Computed values

| Compound | Symmetry | Case | Functional | Volume per atom [Å³ per atom] |
|---|---|---|---|---|
| AlB₃N₄ | Imm2, #44 | external pressure of 3 GPa | PBE+D3(BJ) | 9.2 |